Simulation summary

r2SCAN gives a tungsten substitutional on cadmium in wurtz-stannite Cu2CdSiS4 (1/4 substitution) a theoretical widest gap near the Fermi level of 0.323 eV and a theoretical gap between filled and empty levels of 0.323 eV. When undoped Cu2CdSiS4 (wurtz-stannite, Pmn21) is measured, the band gap is 2.45 eV (300 K, indirect). GW (G0W0 from r²SCAN) gives a zinc substitutional on cadmium in rhombohedral CdB2GeO6 (space group R-3) (1/4 substitution) a theoretical widest gap near the Fermi level of 6.223 eV and a theoretical gap between filled and empty levels of 6.223 eV.